Calculated properties

rev-vdW-DF2 run on epitaxial Ni film lattice-matched in plane to fcc Co(111) (remark: the same calculation in r2SCAN+rVV10 missed its lab check on wetting) finished: ΔE per atom for adding monolayer 1 from unstrained bulk metal (< 0 for wetting) = -0.12 eV, energy change per atom on transferring metal from its unstrained bulk to monolayer 2 = 0.02 eV, energy change per atom on transferring metal from its unstrained bulk to monolayer 3 = 0.01 eV, excess surface energy of the monolayer-covered substrate over the bare substrate, bulk-metal reference = -0.35 J/m2, overlayer-to-subsurface energy difference per atom, E_sub − E_surf, for the first ML capped by one substrate layer = 0.16 eV
PBE0-D3(BJ)//ωB97X-D3(BJ) run on gaseous RhBr(CO), name: bromo(carbonyl)rhodium (remark: not checked against measurements) finished: vertical ionisation energy (VIE) = 9.18 eV, AIE = 8.98 eV, VEA = 2.56 eV, adiabatic electron affinity EA_ad = 2.75 eV, E(neutral) − E(anion) at the anion's equilibrium geometry = 2.89 eV
r²SCAN-D4/SMD//B3LYP-D4 with 12 explicit outer waters run on aqueous equilibrium [Au(S2O3)(H2O)]⁻ + S2O3²⁻ ⇌ [Au(S2O3)2]³⁻ + H2O, ligand, in any protonation state: thiosulfate (remark: the same calculation in ωB97M-V/SMD missed its lab check; the method's mean absolute error on like measurements is 1.9 log units) finished: log10 of the stability constant at 25 °C = 9.9
PBEsol on r²SCAN+rVV10 geometries run on Ruddlesden-Popper Ca2HfO4, (001) film at -2% biaxial strain, space group Pbca, the ideal Ruddlesden-Popper cell's axes a ≤ b (remark: not checked against measurements) finished: mean Z*aa(Ca) = 2.31 e, mean Born effective charge Z*bb of Ca = 2.31 e, mean Z*cc(Ca) = 2.54 e, mean Z*aa(Hf) = 5.57 e, mean Born effective charge Z*bb of Hf = 5.57 e, mean Z*cc(Hf) = 4.79 e